{"formula": "W2SeTe3", "case": "freestanding sheet, uniaxial ΔL/L0 = +1.5% along the in-plane direction orthogonal to a shortest lattice vector", "xc": "HSE06@PBE", "calculated lowest direct band-gap energy E_dir [eV]": 1.603}